First-principles data

glassy In0.07Ge0.45Te0.18Se0.3 was studied in r2SCAN with HSE06's shift (remark: a learned potential made the glass), where its refractive index at 1550 nm equals 4.271.

glassy Ge0.44Te0.45Se0.11 was studied in r2SCAN with HSE06's shift (remark: a learned potential made the glass), where its refractive index at 1550 nm equals 4.446.

Within r2SCAN with HSE06's shift, amorphous Ge50Se31Te19 (remark: a learned potential made the glass) is found to have a refractive index at 1550 nm of 4.156.

Within r2SCAN with HSE06's shift, amorphous Ge24In19Te57 (remark: a learned potential made the glass) is found to have a refractive index at 1550 nm of 4.309.